Crystal, Symmetry, System, Functional, Remark, Result
(001) monoclinic Y2Ta2C3 surface, C2/m, film thickness 10.9 Å, LDA, -, N(E) within ~0.2 eV of E_F 0.506 states/eV per atom
(010) orthorhombic BaZnGa surface, Pnma, film thickness 9.7 Å, PBEsol, -, N(E) within ~0.2 eV of E_F 0.597 states/eV per atom
(100) orthorhombic SrPd2Al surface, Pmmn, film thickness 8.6 Å, r2SCAN, -, N(E) within ~0.2 eV of E_F 0.406 states/eV per atom
(100) orthorhombic ordered In0.8Ga0.2Te surface, Immm, film thickness 8.6 Å, MS1, -, N(E) within ~0.2 eV of E_F 0.358 states/eV per atom
tetragonal ordered CoGa0.8Al0.2, P4/mmm, -, HSE06, -, N(E) within ~0.2 eV of E_F 0.252 states/eV per atom
(10-10) hexagonal Fe2Mo surface, P6_3/mmc, film thickness 8.0 Å, r2SCAN, -, N(E) within ~0.2 eV of E_F 0.812 states/eV per atom; degree of spin polarisation around E_F -20.22 %; largest on-site spin moment 3.232 Bohr magnetons
(110) tetragonal Ti2CoZn surface, P4/mmm, film thickness 6.3 Å, SOGGA, -, N(E) within ~0.2 eV of E_F 1.034 states/eV per atom; degree of spin polarisation around E_F 15.09 %; largest on-site spin moment 0.949 Bohr magnetons
(100) tetragonal Ni5Zn2As surface, I4/mmm, film thickness 7.2 Å, HSE06, doubtful, N(E) within ~0.2 eV of E_F 0.407 states/eV per atom
(100) orthorhombic Mg2InBi surface, Pmmn, film thickness 10.6 Å, vdW-DF3-opt1, "doubtful: the cells may differ in a second way, such as a distortion that only some of them made, so their differences needn't come from the stated change", N(E) within ~0.2 eV of E_F 0.428 states/eV per atom
(110) tetragonal Zr4CN surface, I4_1md, film thickness 8.1 Å, r2SCAN, -, N(E) within ~0.2 eV of E_F 0.698 states/eV per atom
Au3AgZn4, R-3m, "(11-20) surface, 6.6 Å film", r2SCAN, -, N(E) within ~0.2 eV of E_F 0.280 states/eV per atom
(010) orthorhombic VCr surface, Cmmm, film thickness 6.2 Å, r²SCAN+rVV10, -, N(E) within ~0.2 eV of E_F 1.145 states/eV per atom
Hf4InC2Sb, -, "(11-20) film, about 8 Å thick (on the ordered crystal's own axes)", r2SCAN, -, N(E) within ~0.2 eV of E_F 0.482 states/eV per atom
Mn2IrSi, F-43m, "(110) surface, 4.1 Å film", HSE06, -, N(E) within ~0.2 eV of E_F 0.435 states/eV per atom; degree of spin polarisation around E_F -0.54 %; largest on-site spin moment 4.361 Bohr magnetons
PtAg5, P-62m, -, HSE12s, -, N(E) within ~0.2 eV of E_F 0.227 states/eV per atom
(001) tetragonal HfCo4Ge6 surface, I-42m, film thickness 12.8 Å, GAM, -, N(E) within ~0.2 eV of E_F 0.486 states/eV per atom
(010) monoclinic Y2RhSi2 surface, C2/m, film thickness 4.2 Å, PBEsol, -, N(E) within ~0.2 eV of E_F 0.773 states/eV per atom
(100) monoclinic Pd7Cu5 surface, C2/m, film thickness 7.2 Å, HSE12s, "doubtful: the cells may differ in a second way, such as a distortion that only some of them made, so their differences needn't come from the stated change", N(E) within ~0.2 eV of E_F 0.288 states/eV per atom
(11-20) hexagonal MnCuGa surface, P-6m2, film thickness 8.1 Å, BEEF-vdW, -, N(E) within ~0.2 eV of E_F 0.685 states/eV per atom; degree of spin polarisation around E_F -43.77 %; largest on-site spin moment 3.372 Bohr magnetons
rhombohedral Cd2HgO3, R-3m, -, vdW-DF2, -, N(E) within ~0.2 eV of E_F 0.274 states/eV per atom
PtCuAl, F-43m, "(110) surface, 10.2 Å film", HSE06, -, N(E) within ~0.2 eV of E_F 0.257 states/eV per atom
(010) monoclinic MnFeS3 surface, P2_1/m, film thickness 8.1 Å, PBEsol, doubtful, N(E) within ~0.2 eV of E_F 0.655 states/eV per atom; degree of spin polarisation around E_F -4.38 %; largest on-site spin moment 2.136 Bohr magnetons
(11-20) hexagonal Nb4AlC2P surface, P-6m2, film thickness 4.8 Å, BEEF-vdW, -, N(E) within ~0.2 eV of E_F 0.660 states/eV per atom
SrPd2ZnAl, I-4m2, "(100) surface, 8.3 Å film", OFR2, -, N(E) within ~0.2 eV of E_F 0.495 states/eV per atom